Computed values

## YZrAu2Ge2 (space group P3m1)
HSE06 results
D(E) averaged from about 0.2 eV below to about 0.2 eV above EF: 0.440 states/eV per atom

## Zr2AgCu (space group P4mm)
EAM (force field) results
remark: without LO-TO splitting
highest Γ-point phonon frequency: 202 cm^-1

## Ir2CoNiCu2Al6 (space group I4mm)
LDA results
D(E) averaged from about 0.4 eV below to about 0.4 eV above EF: 0.289 states/eV per atom

## NbCuNi6 (space group Cmmm)
r2SCAN results
lattice parameter a: 5.099 Å
b: 7.003 Å
length of lattice vector c: 5.103 Å
theoretical density: 9.269 g/cc
nearest-neighbor distance averaged over all atoms: 2.490 Å
minimum first-shell coordination distance d_min of Nb: 2.536 Å

## Li3TaS3Te (space group R3m)
PBEsol results
calculated energy band gap: 2.6 eV

## K2PbSnAs2 (space group P3m1)
r2SCAN results
harmonic mean of the directional hole effective masses: 0.386 m₀

## MgCd2ZnTe4 (space group R3m)
MACE-MPA-0 (machine-learned potential) results
Voigt–Reuss–Hill shear modulus: 13.26 GPa
isotropic Young's modulus in the Voigt–Reuss–Hill (VRH) scheme: 35.43 GPa
elastic modulus C11: 56.71 GPa
elastic modulus C12: 26.47 GPa
elastic modulus C13: 22.78 GPa
elastic modulus C33: 66.24 GPa

## CaTi2Ir2 (space group I4/mmm), at 5 GPa
r2SCAN results
remark: without LO-TO splitting
highest Γ-point phonon frequency: 316 cm^-1

## Ag2NaAsSe4 (space group I-4)
r2SCAN+D3(BJ) results
remark: doubtful
harmonic mean of the directional hole effective masses: 1.208 m₀

## La4N3 (space group I4/mmm)
PBEsol results
compression modulus: 98 GPa

## Li4Ba2Ca2SbAs3 (space group Cm)
r2SCAN results
harmonic mean of the directional hole effective masses: 0.228 m₀
largest normal-mode wavenumber at the simulation cell's Brillouin-zone center: 412.3 cm^-1
mixing energy relative to Li2BaCaAs2 and Li2BaCaSb2 in the P-3m1 structure: 11.69 meV per atom

## MoN2 (space group P-6m2)
r2SCAN results
lattice parameter a: 2.910 Å
length of lattice vector c: 3.881 Å
theoretical density: 7.235 g/cc
nearest-neighbor distance averaged over all atoms: 1.626 Å
minimum first-shell coordination distance d_min of Mo: 2.090 Å
maximum first-shell bond length around molybdenum: 2.090 Å